B2GP-PLYP-D3(BJ)//ωB97X-D3(BJ) predicts that gaseous Nb(O)H2 (name: dihydridooxoniobium) (remark: not checked against measurements; an electronic state is unsure) has an anion vertical electron detachment energy (VEDE) of 1.75 eV.